Computed values

Pt5B2 in #15 by DFT-r2SCAN → width of the spectral range with hyperbolic behavior 0.00 eV, chroma 7, L* colour parameter 79, a* (redness/greenness) 1, color coordinate b* 7, minimum principal-axis plasma energy ħω_p,min 3.31 eV
Sc6Ni2Pd in #71 by DFT-r2SCAN → width of the spectral range with hyperbolic behavior 0.00 eV, chroma 5, L* colour parameter 78, a* (redness/greenness) 1, color coordinate b* 4, minimum principal-axis plasma energy ħω_p,min 1.61 eV
Sc2Mo in #63 by DFT-r2SCAN → width of the spectral range with hyperbolic behavior 0.00 eV, chroma 2, L* colour parameter 76, a* (redness/greenness) 1, color coordinate b* -2, minimum principal-axis plasma energy ħω_p,min 1.74 eV
BiCo2O6 in P-31m by DFT-r2SCAN → width of the spectral range with hyperbolic behavior 0.00 eV, chroma 4, L* colour parameter 56, a* (redness/greenness) -4, color coordinate b* -2, minimum principal-axis plasma energy ħω_p,min 1.71 eV
RuCu2Zn5 in #139 by DFT-r2SCAN → width of the spectral range with hyperbolic behavior 0.00 eV, chroma 2, L* colour parameter 78.5, a* (redness/greenness) -1, color coordinate b* -1, minimum principal-axis plasma energy ħω_p,min 5.09 eV
Bi5O2S5 in #12 by DFT-r2SCAN → width of the spectral range with hyperbolic behavior 0.00 eV, chroma 5, L* colour parameter 69.3, a* (redness/greenness) -1, color coordinate b* -5, minimum principal-axis plasma energy ħω_p,min 1.48 eV
In5Bi3 in I4/mcm by DFT-r2SCAN → width of the spectral range with hyperbolic behavior 0.00 eV, chroma 1, L* colour parameter 93, a* (redness/greenness) 0.00, color coordinate b* 1, minimum principal-axis plasma energy ħω_p,min 3.72 eV
HfAl4C4 in #164 by DFT-r2SCAN → width of the spectral range with hyperbolic behavior 0.33 eV, chroma 17, L* colour parameter 62, a* (redness/greenness) 4, color coordinate b* 17, minimum principal-axis plasma energy ħω_p,min 0.39 eV
FeCo2 in #123 by DFT-r2SCAN → width of the spectral range with hyperbolic behavior 0.00 eV, chroma 3, L* colour parameter 76, a* (redness/greenness) 2, color coordinate b* -1, minimum principal-axis plasma energy ħω_p,min 6.98 eV
nickel monophosphide in #61 by r²SCAN+rVV10 → width of the spectral range with hyperbolic behavior 0.00 eV, chroma 4, L* colour parameter 77, a* (redness/greenness) 2, color coordinate b* 3, minimum principal-axis plasma energy ħω_p,min 2.36 eV
YFe2Si2 in #139 by r²SCAN+rVV10 → width of the spectral range with hyperbolic behavior 0.00 eV, chroma 7, L* colour parameter 73, a* (redness/greenness) 0.00, color coordinate b* 7, minimum principal-axis plasma energy ħω_p,min 3.48 eV
Na2ZnGe in #63 by DFT-r2SCAN → width of the spectral range with hyperbolic behavior 0.00 eV, chroma 4, L* colour parameter 77, a* (redness/greenness) -3, color coordinate b* -2, fraction of incident solar radiation absorbed by a flat surface 56 %
TaV2W2Si10 in #139 by DFT-r2SCAN → width of the spectral range with hyperbolic behavior 0.00 eV, chroma 0.0, L* colour parameter 73.4, a* (redness/greenness) 0.00, color coordinate b* 0.0, minimum principal-axis plasma energy ħω_p,min 2.01 eV
La2Te in #166 by DFT-r2SCAN → width of the spectral range with hyperbolic behavior 0.00 eV, chroma 13, L* colour parameter 65, a* (redness/greenness) 6, color coordinate b* 12, minimum principal-axis plasma energy ħω_p,min 1.33 eV
W5Ge3 in I4/mcm by DFT-r2SCAN → width of the spectral range with hyperbolic behavior 0.00 eV, chroma 3, L* colour parameter 77.4, a* (redness/greenness) 2, color coordinate b* -2, minimum principal-axis plasma energy ħω_p,min 3.33 eV
MgIr2Sn2 in #164 by DFT-r2SCAN → width of the spectral range with hyperbolic behavior 0.00 eV, chroma 9, L* colour parameter 73, a* (redness/greenness) -3, color coordinate b* -9, minimum principal-axis plasma energy ħω_p,min 4.31 eV